Computed values

Formula & System & Theory & Remark & Result \\
\hline
adsorbate-free Al(111) surface & ordered monolayer of the thiol C4H10S (R-SH → RS* + ½ H2, R = butyl), 4.84 molecules per nm², 1 per cell & optB88-vdW on rev-vdW-DF2 geometries & this kind of calculation missed its lab check; such changes were mostly too negative; noisy by about 0.05 eV; a thicker slab binds a little more weakly & ΔΦ -0.91 eV \\
adsorbate-free Ir(111) surface & ordered monolayer of the phosphonic acid C18H39O3P (R-PO(OH)2 → RPO3H* + ½ H2, R = octadecyl), 3.93 molecules per nm², 1 per cell & rev-vdW-DF2 & this kind of calculation missed its lab check; such changes were mostly too negative & ΔΦ -2.11 eV \\
adsorbate-free Cu(100) surface & ordered monolayer of the sulfonic acid C4H10O3S (R-SO3H → RSO3* + ½ H2, R = butyl), 5.26 molecules per nm², 2 per cell & optB88-vdW on rev-vdW-DF2 geometries & this kind of calculation missed its lab check; such changes were mostly too negative; noisy by about 0.05 eV & ΔΦ -0.52 eV \\
H–Ge(111) (one H on each surface Ge) & ordered monolayer of the alkyne C6H10 (Ge-H* + R-C≡CH → Ge-CH=CHR*, R = butyl), 4.81 molecules per nm², 2 per cell & BEEF-vdW on rev-vdW-DF2 geometries & this kind of calculation missed its lab check; such changes were mostly too negative & WF shift vs. uncoated substrate (flat-band vacuum-level step) -1.07 eV \\
bare θ-TaN(0001), ending in Ta & ordered monolayer of the thiol C6H6S (R-SH → RS* + ½ H2, R = phenyl), 3.36 molecules per nm², 1 per cell & rev-vdW-DF2 & this kind of calculation missed its lab check; such changes were mostly too negative; a ring has leant over, and binds through its carbons & ΔΦ -1.84 eV \\
TiO$_{2}$(101) (anatase, clean surface) & ordered monolayer of the carboxylic acid C12H25NO2 (R-COOH → RCOO* + H*, R = 11-aminoundecyl, H* on a surface anion), 2.58 molecules per nm², 1 per cell & BEEF-vdW on rev-vdW-DF2 geometries & this kind of calculation missed its lab check; such changes were mostly too negative & WF shift vs. uncoated substrate (flat-band vacuum-level step) -1.25 eV \\
adsorbate-free Ni(111) surface & ordered monolayer of the thiol C11H22S (R-SH → RS* + ½ H2, R = undec-10-enyl), 4.81 molecules per nm², 1 per cell & rev-vdW-DF2 & this kind of calculation missed its lab check; such changes were mostly too negative & ΔΦ -1.76 eV \\
adsorbate-free Pt(111) surface & ordered monolayer of the phosphonic acid C11H25O3P (R-PO(OH)2 → RPO3H* + ½ H2, R = undecyl), 5 molecules per nm², 1 per cell & rev-vdW-DF2 & this kind of calculation missed its lab check; such changes were mostly too negative; includes a rearrangement of the surface & ΔΦ -2.28 eV \\
adsorbate-free AlN(10-10) & ordered monolayer of the alcohol C8H18O (R-OH → RO* + H*, R = octyl, H* on a surface anion), 4.32 molecules per nm², 2 per cell & optB88-vdW on rev-vdW-DF2 geometries & this kind of calculation missed its lab check; such changes were mostly too negative & WF shift vs. uncoated substrate (flat-band vacuum-level step) -0.18 eV \\
bare rutile SnO$_{2}$(110) & ordered monolayer of the thiol C6H5F9S (R-SH → RS* + H*, R = 1H,1H,2H,2H-perfluorohexyl, H* on a surface anion), 3.11 molecules per nm², 2 per cell & r2SCAN+rVV10 on rev-vdW-DF2 geometries & this kind of calculation missed its lab check; sensitive to the slab's thickness; such changes were mostly too negative & WF shift vs. uncoated substrate (flat-band vacuum-level step) 0.09 eV \\
adsorbate-free Pd(111) surface & ordered monolayer of the amine C10H6F17N (R-NH2 → RNH2*, R = 1H,1H,2H,2H-perfluorodecyl), 2.54 molecules per nm², 1 per cell & BEEF-vdW on rev-vdW-DF2 geometries & this kind of calculation missed its lab check; r2SCAN+rVV10's magnetism here may be an artefact; such changes were mostly too negative & ΔΦ -1.20 eV \\
adsorbate-free NiAl(110) & ordered monolayer of the thiol C11H25NS (R-SH → RS* + ½ H2, R = 11-aminoundecyl), 4.33 molecules per nm², 1 per cell & r2SCAN+rVV10 on rev-vdW-DF2 geometries & this kind of calculation missed its lab check; such changes were mostly too negative & ΔΦ -2.63 eV \\
bare Rh(111) & ordered monolayer of the phosphonic acid C6H2F5O3P (R-PO(OH)2 → RPO3H* + ½ H2, R = pentafluorophenyl), 2.68 molecules per nm², 1 per cell & optB88-vdW on rev-vdW-DF2 geometries & this kind of calculation missed its lab check; such changes were mostly too negative; noisy by about 0.05 eV & ΔΦ -0.45 eV \\
adsorbate-free RuO$_{2}$(110) & ordered monolayer of the carboxylic acid C7H6O2 (R-COOH → RCOO* + H*, R = phenyl, H* on a surface anion), 5.1 molecules per nm², 2 per cell & r2SCAN+rVV10 on rev-vdW-DF2 geometries & this kind of calculation missed its lab check; r2SCAN+rVV10's magnetism here may be an artefact; such changes were mostly too negative; not every molecule is bonded to the surface; protons moved, so the layer isn't quite the equation's product; without spin, though the layer may be magnetic & ΔΦ -1.65 eV \\
adsorbate-free Ta(110) surface & ordered monolayer of the phosphonic acid C11H23O3P (R-PO(OH)2 → RPO3H* + ½ H2, R = undec-10-enyl), 5.21 molecules per nm², 2 per cell & optB88-vdW on rev-vdW-DF2 geometries & this kind of calculation missed its lab check; such changes were mostly too negative; noisy by about 0.05 eV & ΔΦ -2.31 eV \\
diamond(111), with one H on each top C atom & ordered monolayer of the alkene C6H12 (C-H* + R-CH=CH2 → C-CH2CH2R*, R = butyl), 5.21 molecules per nm², 2 per cell & BEEF-vdW on rev-vdW-DF2 geometries & this kind of calculation missed its lab check; such changes were mostly too negative & WF shift vs. uncoated substrate (flat-band vacuum-level step) -0.43 eV \\
bare ZrN(100) & ordered monolayer of the phosphonic acid C12H27O3P (R-PO(OH)2 → RPO3H* + ½ H2, R = dodecyl), 4.77 molecules per nm², 1 per cell & optB88-vdW on rev-vdW-DF2 geometries & this kind of calculation missed its lab check; such changes were mostly too negative; noisy by about 0.05 eV & ΔΦ 0.22 eV \\
uncoated wurtzite-phase ZnO (10-10) & ordered monolayer of the carboxylic acid C13H26O2 (R-COOH → RCOO* + H*, R = dodecyl, H* on a surface anion), 4.47 molecules per nm², 3 per cell & r2SCAN+rVV10 on rev-vdW-DF2 geometries & this kind of calculation missed its lab check; such changes were mostly too negative & WF shift vs. uncoated substrate (flat-band vacuum-level step) -0.50 eV \\
adsorbate-free GaN(10-10) & ordered monolayer of the carboxylic acid C3H6O2 (R-COOH → RCOO* + H*, R = ethyl, H* on a surface anion), 4.06 molecules per nm², 2 per cell & BEEF-vdW on rev-vdW-DF2 geometries & this kind of calculation missed its lab check; such changes were mostly too negative & WF shift vs. uncoated substrate (flat-band vacuum-level step) -0.80 eV \\
adsorbate-free Au(111) surface & ordered monolayer of the carboxylic acid C13H10O2 (R-COOH → RCOO* + ½ H2, R = biphenyl-4-yl), 4.58 molecules per nm², 2 per cell & optB88-vdW on rev-vdW-DF2 geometries & this kind of calculation missed its lab check; such changes were mostly too negative; noisy by about 0.05 eV; without the herringbone reconstruction & ΔΦ -1.13 eV \\
adsorbate-free RuAl(110) & ordered monolayer of the carboxylic acid C19H38O2 (R-COOH → RCOO* + ½ H2, R = octadecyl), 3.99 molecules per nm², 1 per cell & optB88-vdW on rev-vdW-DF2 geometries & this kind of calculation missed its lab check; r2SCAN+rVV10's magnetism here may be an artefact; such changes were mostly too negative; noisy by about 0.05 eV & ΔΦ -1.40 eV \\
bare tetragonal SrTiO3(001), SrO-ended & ordered monolayer of the phosphonic acid C18H39O3P (R-PO(OH)2 → RPO3H* + H*, R = octadecyl, H* on a surface anion), 4.95 molecules per nm², 3 per cell & r2SCAN+rVV10 on rev-vdW-DF2 geometries & this kind of calculation missed its lab check; such changes were mostly too negative & WF shift vs. uncoated substrate (flat-band vacuum-level step) 2.03 eV \\
bare Re(0001) & ordered monolayer of the phosphonic acid C4H11O3P (R-PO(OH)2 → RPO3H* + ½ H2, R = butyl), 5.08 molecules per nm², 1 per cell & optB88-vdW on rev-vdW-DF2 geometries & this kind of calculation missed its lab check; such changes were mostly too negative; noisy by about 0.05 eV & ΔΦ -2.72 eV \\
adsorbate-free Co(0001) surface & ordered monolayer of the phosphonic acid C11H26NO3P (R-PO(OH)2 → RPO3H* + ½ H2, R = 11-aminoundecyl), 3.17 molecules per nm², 1 per cell & optB88-vdW on rev-vdW-DF2 geometries & this kind of calculation missed its lab check; such changes were mostly too negative; noisy by about 0.05 eV & ΔΦ -1.56 eV \\